Calculated properties

AlB7N8 (Imm2, no. 44) (external pressure of 3 GPa) was studied in PBE+D3(BJ), where its volume equals 8.8 Å³ per atom.

NbWS3Se (P3m1, no. 156) was studied in PBE+D3(BJ), where its energy of formation equals -0.96 eV per atom.

Ti2N2O (Cmc21, no. 36) was studied in MACE-MPA-0 (machine-learned potential), where its volume equals 16.9 Å³ per atom.

Within SCC-DFTB (tight binding), hexagonal close-packed Si is found to have a density of states within about 0.4 eV of the Fermi level of 0.462 states/eV per atom.

A freestanding sheet of MoSeTe was studied in HSEsol (remark: doubtful: the step to a band edge, which was taken from another method's bands, may not hold here), where its calculated band gap equals 0.29 eV.

Within r2SCAN, Hf5SiN8 (F-43m, no. 216) is found to have a mean electron mass of 0.31 electron masses.

Fe6PtNi5 (P4/mmm, no. 123) was studied in EAM (force field), where its lowest optical phonon at the zone centre (negative if imaginary) equals 46.38 cm⁻¹.

Within SevenNet-l3i5 (machine-learned potential), Pb2NbTiO6 (P4/mmm, no. 123) is found to have a volume of 13.2 Å³ per atom.

ordered W0.5Mo0.5 (R3, no. 146) (biaxially strained by -3.6% in the (10-10) plane) was studied in MACE-MPA-0 (machine-learned potential), where its volume equals 15.7 Å³ per atom.

Within PBE, ZrNbN2 (P4/mmm, no. 123) (uniaxial [100] strain of +1.5%, laterally clamped) is found to have a mean distance to the nearest neighbour of 2.258 Å, a shortest distance from Nb to its first shell of neighbours of 2.258 Å and a longest distance from Nb to its first shell of neighbours of 2.268 Å.

tetragonal rutile VO2 (uniaxial [001] strain of -1%) was studied in PET-OMat-S (machine-learned potential) (remark: doubtful: it relaxed to a cell whose proportions differ from the given one's by over 8%), where its energy relative to the unstrained cell equals 0.865 meV/atom and its uniaxial stress, positive in tension equals -2.542 GPa.

Within PET-OMat-S (machine-learned potential), NaCl-type YSb (remark: without LO-TO splitting) is found to have a top optical phonon of 152 cm⁻¹.

Fe3NiB2 (Cmcm, no. 63) (biaxially strained by +2% in the (001) plane) was studied in r2SCAN, where its volume equals 9.2 Å³ per atom.

Within r2SCAN, a freestanding sheet of CdPSe3 (remark: doubtful) is found to have an electron affinity of 4.09 eV.

Within PBE+D3(BJ), Re4S5SeTe2 (P3m1, no. 156) (external pressure of 2 GPa) is found to have a density of states within about 0.4 eV of the Fermi level of 0.666 states/eV per atom and a spin polarisation near the Fermi level of 2.60 %.

ordered Hf0.4Ti0.6N (C2/m, no. 12) (uniaxial [001] strain of +1.5%) was studied in r2SCAN, where its volume equals 10.5 Å³ per atom.

Within rev-vdW-DF2, Ge2Al2Te5 (P-3m1, no. 164) (external pressure of 2 GPa) is found to have a calculated band gap of 0.00 eV.

Within HSE06@PBE, ordered In0.5Al0.5Sb (P3m1, no. 156) (P3m1-ordered, unlike-pair fraction 17%) is found to have a calculated band gap of 0.94 eV.

Ga3PSb2 (Imm2) (-3.6% biaxial strain in the (010) plane) was studied in MACE-MPA-0 (machine-learned potential), where its volume equals 25.1 Å³ per atom.

ordered Na0.5Li2.5As (P3m1, no. 156) was studied in PET-OMat-S+D3(BJ) (machine-learned potential), where its shear modulus (Hill average) equals 30.58 GPa, its Young's modulus (Hill average) equals 71.77 GPa, its elastic constant C11 equals 90.31 GPa, its elastic constant C12 equals 15.62 GPa, its elastic constant C13 equals 10.15 GPa and its elastic constant C33 equals 78.65 GPa.

Within PBE, Mn6PtNi5 (P2/m, no. 10) is found to have an energy of formation of -0.09 eV per atom.

Within PBEsol, Cs2InScH6 (Fm-3m, no. 225) is found to have a hole mass (harmonic mean over directions) of 0.641 m_e.

Ga2AlB3As6 (P3m1, no. 156) was studied in PBE+D3(BJ), where its density of states within about 0.4 eV of the Fermi level equals 0.401 states/eV per atom.

Within PBE0@PBE, CsRbSnF6 (P3m1, no. 156) is found to have a calculated smallest direct gap of 8.622 eV.